DFT results

compound & symmetry & case & method & remark & total magnetic moment per atom [μ_B/atom] & experiment \\
\hline
MgMnSi & P4/nmm & - & OFR2 & - & 0.6 & - \\
CrRaS2 & P4/nmm & ε_biax = +3% in the (001) plane & GGA-PBEsol & - & 1.0 & - \\
CrMnSb2O8 & Cmmm & - & r²SCAN & - & 0.6 & - \\
CFe7InN & F-43m & - & GGA-PBEsol & - & 1.0 & - \\
Al5Co2Ni2Ru & P4mm & - & GGA-PBEsol & - & 0.0 & - \\
As2BaCrCu & I-4m2 & parallel spins & WC & - & 0.6 & - \\
nickel(II) oxide (NiO) & R-3m & - & r²SCAN & - & 0.0 & - \\
CMn6N2 & P-31m & at a pressure of 5 GPa & LDA & doubtful: it relaxed to a cell whose proportions differ from the given one's by over 8% & 0.0 & - \\
SrSc2FeO6 & R-3 & - & LAK & - & 0.2 & - \\
CeSn & Cmcm & on the lattice of CeGa & TM & - & 0.3 & - \\
AlCr2 & P-3m1 & uud state & LDA & - & 0.0 & - \\
CaFe7O12 & Im-3 & with the lattice vectors of CaZn7O12 & HSE06 & - & 1.4 & - \\
In2Mn7O6 & C2/m & - & GGA-PBEsol & - & 1.6 & - \\
Cr2N5TiZr2 & R3m & - & SCAN+rVV10 & - & 0.5 & - \\
Cr3Te4 & C2/m & - & r²SCAN & - & 1.4 & saturation moment per atom = 0.986 μB (monoclinic) \\
GeMnRhRu & F-43m & ε_biax = -3% in the (001) plane & r²SCAN & - & 1.0 & - \\
CrFe3Nb2 & P63/mmc & - & LDA & - & 0.2 & - \\
MnIr3Pd & Imm2 & - & r²SCAN & not the ground state & 0.6 & - \\
Fe7Pd & I4/mmm & - & GGA-PBEsol & - & 2.3 & - \\
L12 Fe3Pt & Pm-3m & +3% uniaxial strain along [110] & v2-sregTM & - & 2.2 & unstrained Fe3Pt (Cu3Au (L1_2) type, ordered, Pm-3m): saturation moment per atom = 2.2 μB (extrapolated to 0 K, magnetization) \\
MnPtSe4 & C2/m & - & PBEsol+SOC & - & 0.5 & - \\
C2Co5Ga & Immm & ε_biax = +1% in the (001) plane & optPBE-vdW & - & 0.0 & - \\
Ni5Ag4 & I4/mmm & - & WC & - & 0.2 & - \\
Co7Pb & I4/mmm & - & GGA-PBEsol & - & 1.2 & - \\
SrMnAs2 & I4/mmm & at 1.5 GPa & GAM & - & 0.0 & - \\
Al4CuMn3 & Pmmm & ε_biax = -2.4% in the (001) plane & GGA-PBEsol & - & 0.6 & - \\
BaMoSe3 & P63/mmc & - & HSE06 & - & 0.3 & - \\
MnPt3 & P4/mmm & ε_biax = +1.6% in the (001) plane & v2-sregTM & - & 0.0 & unstrained MnPt3 (Cu3Au type, Pm-3m): saturation moment per atom = 1.03 μB (77 K) \\
VIr & Pm-3m & - & r²SCAN & - & 1.0 & - \\
CrInO2 & C2/m & +1.5% biaxial (010) strain at constant perpendicular cell length & r²SCAN & - & 0.0 & - \\
LaMnNP & P4/nmm & ε_biax = +3% in the (001) plane & PBEsol+SOC & - & 0.1 & - \\
F7MnNiTl2 & Imma & - & r²SCAN & - & 0.2 & - \\